Calculated properties

A Mn_{Cr} center in CrNaSe2 [P-3m1] (1 of 9 replaced) was studied in SCAN+rVV10 (remark: doubtful: it includes the strain energy of another functional's geometry), where its substitution energy equals 0.6 eV. The (110) surface of MoW2Ta [P4mm] (9.0 Å thick) was studied in r2SCAN+D3(BJ)-ATM, where its surface energy γ equals 3.5 J/m2. Within MEAM (force field), the (001) surface of NiCoFe [Pnma] (14.9 Å thick) is found to have a surface energy γ of 2.3 J/m2. Within r2SCAN+rVV10, a neutral Ga vacancy in MgGaSnN3 [Cc] (36-atom cell, from the pure elements) (remark: doubtful: it includes the strain energy of another functional's geometry) is found to have a formation energy E_f of 7.7 eV. Experimentally, undoped GaN (hexagonal) has a band gap of 3.4 eV (298 K, direct, approximate). Within DD-RSH-CAM, a Eu_{Ga} center in rock-salt gallium nitride [Fm-3m] (1 of 27 replaced) (remark: doubtful) is found to have a calculated largest energy gap near the Fermi level of 2.512 eV and a calculated gap between the highest occupied and lowest unoccupied levels of 2.512 eV. Fr3HBr2 [P-3m1] was studied in PBEsol (remark: doubtful), where its directional harmonic mean hole mass ⟨1/mh*⟩⁻¹ equals 5.329 m₀. The (10-10) surface of AlGa2Pd2 [P-3m1] (11.0 Å thick) was studied in r²SCAN, where its surface energy γ equals 1.6 J/m2. Within r²SCAN, Rh2BaSb [R-3m] is found to have a cell length a of 4.513 Å and a lattice parameter c of 16.83 Å. NbSe2IBr [P-1] was studied in rVV10 (remark: doubtful), where its directional harmonic mean hole mass ⟨1/mh*⟩⁻¹ equals 1.430 m₀. The (100) surface of Al2InAs2Sb [I-4m2] (6.3 Å thick) was studied in HSE06, where its calculated Eg equals 0.6 eV. Within SevenNet-0 (machine-learned potential), a Cd_{Ga} center (9-fold site) in Ga3Co2Ca [Cmcm] (1 of 12 replaced) is found to have a substitution energy of 1.3 eV. Within PET-OMat-S (machine-learned potential), the (100) surface of BaCuGa3 [I4mm] (6.6 Å film) is found to have a surface energy γ of 0.6 J/m2. Within r²SCAN, the (001) surface of SnPd8Pt2 [C2/m] (11.9 Å thick) is found to have a density of electronic states g(E) within roughly 0.2 eV on either side of the Fermi level of 1.314 states/eV per atom. Bi5Sb3S12 [Pm] was studied in HSE06+D3, where its atomic volume equals 25 Å^3/atom. ordered PbS0.2Te0.8 [C2/m] was studied in r²SCAN (remark: doubtful), where its me* equals 0.17 m₀. Within PBEsol, the (110) surface of Ga5AgMg4 [P4/mmm] (8.4 Å thick) is found to have a density of electronic states g(E) within roughly 0.2 eV on either side of the Fermi level of 0.421 states/eV per atom. Within vdW-DF3-opt1, the (11-20) surface of In2AgNi2 [P3m1] (8.6 Å thick) (remark: doubtful) is found to have a density of electronic states g(E) within roughly 0.2 eV on either side of the Fermi level of 0.634 states/eV per atom. Within BLYP, the (110) surface of zircon-type yttrium chromate(V) (10.0 Å thick) is found to have a magnetic moment per atom of 0.2 μ_B/atom. As substituting for Bi in CsKPb2Bi2 [Cm] (1 in 12) was studied in PET-OMat-S (machine-learned potential), where its substitution energy equals 0.2 eV. A Ba_{Mg} center in MgC2 (magnesium acetylide) [P4_2/mnm] (1 of 8 replaced) was studied in HSE06, where its calculated largest energy gap near the Fermi level equals 3.346 eV and its calculated gap between the highest occupied and lowest unoccupied levels equals 3.346 eV. Within PBEsol, the (101) surface of InAu4Sc5 [P4/mmm] (9.9 Å thick) is found to have a density of electronic states g(E) within roughly 0.2 eV on either side of the Fermi level of 0.988 states/eV per atom. Experiment gives undoped HfS3 (ZrSe3 type, P21/m) an optical gap of 1.95 eV (diffuse reflectance spectroscopy). A Zr_{Hf} center in HfS3 (hafnium trisulfide) [P2_1/m] (1 of 12 replaced) was studied in HSE06+D3(BJ), where its calculated largest energy gap near the Fermi level equals 1.969 eV and its calculated gap between the highest occupied and lowest unoccupied levels equals 1.969 eV. Cu substituting for Ni in Mg2Ni3As [R-3m] (1 in 12) was studied in PBEsol, where its density of electronic states g(E) within roughly 0.4 eV on either side of the Fermi level equals 0.498 states/eV per atom. A neutral Si vacancy in Ta2RuCoSi2 [R-3m] (24-atom cell) was studied in r²SCAN, where its mean radial displacement of the defect's first coordination shell (positive outward) equals -0.027 Å and its largest displacement of a host atom equals 0.366 Å.